Simulation summary

AM05 run on lutetium(III) selenide (Lu2Se3) (R-3c) finished: volume per atom = 26.6 Å^3/atom
rev-vdW-DF2 run on Ag3Pd (Pm-3m) (remark: doubtful) finished: density of electronic states g(E) within roughly 0.2 eV on either side of the Fermi level = 0.268 states/eV per atom, Fermi velocity averaged over the Fermi surface = 9.051 10⁵ m/s